CaPuV2O8 (space group I-4m2, No. 119) by r2SCAN shifted to the HSE06 gap => refractive index in the long-wavelength limit 2.09, high-frequency dielectric constant ε∞ 4.35, n at 589 nm 2.16, optical birefringence (λ → ∞) 0.183, Δn at 589 nm 0.200, Abbe number 19
Na2CaP2S6·8H2O (space group C2/c, No. 15) by r2SCAN+rVV10 shifted to the HSE06 gap => refractive index in the long-wavelength limit 1.86, high-frequency dielectric constant ε∞ 3.46, n at 589 nm 1.91, optical birefringence (λ → ∞) 0.045, Δn at 589 nm 0.048, Abbe number 26